DFT-r2SCAN predicts that NaOH (Pbcm) has an elastic stiffness constant C<sub>11</sub> of 62.4 GPa, an elastic stiffness constant C<sub>12</sub> of 39.6 GPa, an elastic stiffness constant C<sub>13</sub> of 20.7 GPa, an elastic stiffness constant C<sub>22</sub> of 65.6 GPa, an elastic stiffness constant C<sub>23</sub> of 22.6 GPa and an elastic stiffness constant C<sub>33</sub> of 101 GPa.
r²SCAN+U predicts that SrVO<sub>3</sub> (P4/mbm, no. 127) has an elastic stiffness constant C<sub>11</sub> of 343 GPa, an elastic stiffness constant C<sub>12</sub> of 113 GPa, an elastic stiffness constant C<sub>13</sub> of 98.5 GPa, an elastic stiffness constant C<sub>33</sub> of 303 GPa, an elastic stiffness constant C<sub>44</sub> of 97.9 GPa and an elastic stiffness constant C<sub>66</sub> of 128 GPa.
r²SCAN+rVV10 gives VTeSe<sub>4</sub> (C2/m, no. 12) an elastic stiffness constant C<sub>11</sub> of 32.4 GPa, an elastic stiffness constant C<sub>12</sub> of 11.0 GPa, an elastic stiffness constant C<sub>13</sub> of 17.8 GPa, an elastic stiffness constant C<sub>22</sub> of 103 GPa, an elastic stiffness constant C<sub>23</sub> of 28.0 GPa and an elastic stiffness constant C<sub>33</sub> of 119 GPa.
DFT-r2SCAN gives ZrTeO<sub>5</sub> (C2/c, no. 15) an elastic stiffness constant C<sub>46</sub> of -19.7 GPa.